Computed values

HSE06 ΔSCF on r²SCAN+rVV10 geometries run on hydroxylated α-Al2O3(0001) termination with 15.3 μ-OH/nm², Al atom (in CH3AlClO3; bonded to O and Cl, and to 3 O of the surface) of the adsorbed product of the step O-AlMeCl* + O3 → O-AlCl(OOOMe)* (earlier: AlMe2Cl monomer binds at O-H and loses Me as CH4), adsorption density 0.73 nm⁻² (remark: its lab check passed, but had no case like this; its calibration, in a metal, may not carry over; the product may have lower forms) finished: BE(Al 2p3/2) relative to E_vac of the surface prior to adsorption (single-line experimental calibration) = 78.40 eV
PBEsol ΔSCF on r²SCAN+rVV10 geometries run on pristine Al(111), surface Al atom (bonded to 7 Al, and to N of the adsorbate; 0.3 Å above the adsorbate-free surface's top heavy atom) beside intact adsorbed N2H4, adsorption density 0.91 nm⁻² (remark: its lab check passed, but had no case like this) finished: Al 2p3/2 binding energy (referenced to the Fermi level, calibrated to one measured line) = 73.03 eV, Al 2p3/2 core-level shift with respect to the substrate line = 0.39 eV
HSE06 ΔSCF on r²SCAN+rVV10 geometries run on (0001)-oriented AlN with three-quarters of a monolayer of fluorine atoms, referenced to the topmost aluminum layer, surface Al atom (bonded to 3 N, and to C of the adsorbate; 1.7 Å below the adsorbate-free surface's top heavy atom; Al-N 1.90 to 1.91 Å, Al-adsorbate C 2.08 Å) beside intact adsorbed GaMe3, adsorption density 1.00 nm⁻² (remark: its lab check passed, but had no case like this; the slab has an unscreened polarization field; the slab's own field lowers the top's lines by roughly 0.55 eV against the substrate's; its calibration, in a metal, may not carry over; at best metastable, as a reacted form is lower; a bond of the surface opens) finished: BE(Al 2p3/2) relative to E_vac of the surface prior to adsorption (single-line experimental calibration) = 79.92 eV
HSE06 ΔSCF on r²SCAN+rVV10 geometries run on HfO2(-111) (monoclinic, fluorinated, F coverage 18.3 nm⁻²), Al atom (bonded to 2 C, and to F of the surface) of intact adsorbed AlEt3, adsorption density 0.76 nm⁻² (remark: its lab check passed, but had no case like this; the surface is metastable, as it has a lower form; partly dissociated, with a bond stretched by over 18%; its calibration, in a metal, may not carry over; a bond of the surface opens) finished: BE(Al 2p3/2) relative to E_vac of the surface prior to adsorption (single-line experimental calibration) = 80.20 eV
PBEsol ΔSCF on r²SCAN+rVV10 geometries run on α-cristobalite SiO2 (101) with silanol number α_OH = 4.9 nm⁻² (single silanols), Al atom (in C3H11AlNO3; bonded to H, O and N, and to O of the surface) of the adsorbed product of the step O-AlH2(NMe3)* + O3 → O-AlH(NMe3)(OOOH)* (earlier: AlH3(NMe3) binds at O-H and loses H as H2), adsorption density 0.61 nm⁻² (remark: its lab check passed, but had no case like this; its calibration, in a metal, may not carry over; the product may have lower forms) finished: BE(Al 2p3/2) relative to E_vac of the surface prior to adsorption (single-line experimental calibration) = 79.83 eV